[DFT-r2SCAN] tetragonal TiTa₂Pd (space group P4mm): intensity reflection coefficient at 450 nm = 53 %, intensity reflection coefficient at 550 nm = 61 %, intensity reflection coefficient at 633 nm = 62 %, intensity reflection coefficient at 650 nm = 62 %
[DFT-r2SCAN] tetragonal SrIr₂Sn₂ (space group P4/nmm): intensity reflection coefficient at 450 nm = 47 %, intensity reflection coefficient at 550 nm = 54 %, intensity reflection coefficient at 633 nm = 57 %, intensity reflection coefficient at 650 nm = 59 %
[DFT-r2SCAN] cubic EuRu₄P₁₂ (space group Im3̄): intensity reflection coefficient at 450 nm = 44 %, intensity reflection coefficient at 550 nm = 39 %, intensity reflection coefficient at 633 nm = 40 %, intensity reflection coefficient at 650 nm = 40 %
[DFT-r2SCAN] hexagonal Ti₅Si (space group P6̄2m): intensity reflection coefficient at 450 nm = 57 %, intensity reflection coefficient at 550 nm = 58 %, intensity reflection coefficient at 633 nm = 57 %, intensity reflection coefficient at 650 nm = 58 %
[DFT-r2SCAN] rhombohedral LaMg₂Zn₂Ga₂ (space group R3̄m): intensity reflection coefficient at 450 nm = 58 %, intensity reflection coefficient at 550 nm = 58 %, intensity reflection coefficient at 633 nm = 53 %, intensity reflection coefficient at 650 nm = 53 %
[r²SCAN+rVV10] rhombohedral BaCaNiZn (space group R3m): intensity reflection coefficient at 450 nm = 50 %, intensity reflection coefficient at 550 nm = 61 %, intensity reflection coefficient at 633 nm = 61 %, intensity reflection coefficient at 650 nm = 62 %
[r²SCAN+rVV10] monoclinic Tl₂AgHg₂Br₈ (space group C2/m): intensity reflection coefficient at 450 nm = 16 %, intensity reflection coefficient at 550 nm = 16 %, intensity reflection coefficient at 633 nm = 17 %, intensity reflection coefficient at 650 nm = 16 %
[DFT-r2SCAN] antiperovskite Ca₃GeN: intensity reflection coefficient at 450 nm = 25 %, intensity reflection coefficient at 550 nm = 16 %, intensity reflection coefficient at 633 nm = 11 %, intensity reflection coefficient at 650 nm = 12 %